When Nb on Hf's site next to a vacancy of O in monoclinic HfO2 (space group P21/c) (charge -3, spin 1, on the O site with 3 Hf at a mean 2.08 Å, about C1 symmetry, nucleus: Nb with 4 O at 2.10 to 2.24 Å and 1 Hf at 2.78 Å, part of the defect and with the most spin) is calculated with r2SCAN on HSE06 geometries (remark: transition-metal guests' couplings missed their lab check; the ground state is unsure; much of the isotropic part may be the PAW potential's error; the PAW potential put a test molecule's isotropic part far off; the orbital term is left out, and may be large; in a test radical the isotropic part was over 25% off the all-electron value), the isotropic ⁹³Nb hyperfine coupling a is -5.26 MHz.